[optB88-vdW] Hf2AlSi2 (Immm), neutral vacant silicon site, supercell size: 30 atoms: density of states within about 0.4 eV of the Fermi energy = 0.356 states/eV per atom
[DFT (PBEsol)] CaPdBi(110) surface (F-43m), film 11.8 angstroms in thickness: vacuum work function = 3.6 eV
[r2SCAN+rVV10] FeNi6 (R-3): calculated energy band gap = 0.0 eV
[hybrid DFT (HSE06)] clinohedrite (CaH2ZnSiO5), neutral vacant silicon site, supercell size: 40 atoms: average outward displacement of the defect's nearest neighbors = -0.216 angstrom, largest displacement magnitude among host-lattice atoms = 1.284 angstrom
[LAK] Sn3GeSi6 (Cm): density of states within about 0.4 eV of the Fermi energy = 0.036 states/eV per atom
[DFT (PBEsol)] SnGeBi2Se5 (Cm), (010) surface, 8.7 Å film: calculated energy band gap = 0.3 eV
[hybrid DFT (HSE06)] MgCd2Te3(010) surface (Cc), film 20.6 angstroms in thickness: γ_surf = 0.3 J m⁻²
[DFT (r2SCAN)] Ti6Ir7Al16 (Fm-3m), sodium on the titanium site, sublattice concentration 1/6: density of states within about 0.4 eV of the Fermi energy = 0.531 states/eV per atom
[hybrid DFT (HSE06)] AgMnInTe3 (P1), iodine on the tellurium site (next to 1 Ag, 1 In and 2 Mn), sublattice concentration 1/18: calculated widest gap in the density of states around E_F = 0.701 eV, total magnetic moment per cell = 1 μB, largest local magnetic moment (spin contribution) = 4.591 μB
[DFT (PBEsol)] CoPd4Al5 (P4/mmm): bulk modulus B_0 = 173 GPa
[hybrid DFT (HSE06)] AgFeI4 (I-4), selenium on the iodine site, 25% Se substitution (remark: not the ground state): calculated widest gap in the density of states around E_F = 0.368 eV, calculated highest occupied to lowest unoccupied eigenvalue gap = 0.000 eV, total magnetic moment per cell = 4 μB, largest local magnetic moment (spin contribution) = 3.685 μB
[hybrid DFT (HSE06)] Ba2HgO2Br2(010) surface (C2/m), film 4.2 angstroms in thickness: average nearest-neighbour interatomic distance = 2.465 angstrom, film thickness (nucleus to nucleus) = 2.488 angstrom, minimum distance between any two atoms = 1.968 angstrom